When the vacancy–aluminum complex (v_{O}–Al_{La}) in A-type lanthanum sesquioxide (charge +1, 6-fold O site, C1 site symmetry slightly distorted from Cs) is calculated with DFT-r2SCAN, the average distance between the defect Al atom and 4 neighboring O atoms is 1.802 Å and the net integrated spin magnetization is 1 μB.